| crystal | space group | case | theory | remark | result |
|---|---|---|---|---|---|
| Ag4PdSn | - | thin (100)-oriented layer, ~9 Å thick, indexed on the ordered crystal's axes | r²SCAN | doubtful | workfunction 4.18 eV |
| NbSbSe4 | #12 | two-dimensional structure, 1 monolayer | LDA | - | workfunction 5.55 eV |
| Ca4In8NO15 | #1 | - | PBE0 | - | calculated energy gap between occupied and unoccupied states 2.697 eV; maximum spin magnetic moment on a single atom 0.703 μB |
| CuS8W2Zn | #5 | - | LDA | doubtful: it includes the strain energy of another functional's geometry | formation enthalpy -0.45 eV atom⁻¹ |
| SnSi8C | Cm | - | mBEEF | - | electronic density of states near the Fermi level (within about 0.4 eV) 0.105 states/eV per atom |
| Pd2SiY | #194 | (10-10) face, 3.7 Å slab | r²SCAN+rVV10 | - | surface energy γ 1.98 J m-2 |
| LaO12Sc4Y3 | #6 | substitutional Ti on the Sc site (site 1 of 2), site fraction 1/8 | PBEsol | - | total spin moment per cell 1 μB; maximum spin magnetic moment on a single atom 0.597 μB |
| Ge3NiPt2Zr3 | #44 | - | r²SCAN+rVV10 | - | effective mass of electrons 0.94 m₀ |
| Hf4NiSn | #124 | (101) face, 8.4 Å slab | PBEsol | - | electronic density of states near the Fermi level (within about 0.2 eV) 1.114 states/eV per atom |
| Mo4Ta2TiW2 | #12 | (100) face, 6.4 Å slab | BEEF-vdW | doubtful: it includes the strain energy of another functional's geometry | surface energy γ 3.28 J m-2 |
| Pd3Sr2 | #15 | substitutional Ca on the Sr site, site fraction 1/12 | rev-vdW-DF2 | - | electronic density of states near the Fermi level (within about 0.4 eV) 0.344 states/eV per atom |
| CoMnO3 | #148 | neutral Li in an interstitial position, 40-atom host supercell | PBEsol | - | electronic density of states near the Fermi level (within about 0.4 eV) 0.506 states/eV per atom; spin polarization around the Fermi energy 77.40 %; total spin moment per cell 1 μB; maximum spin magnetic moment on a single atom 2.365 μB |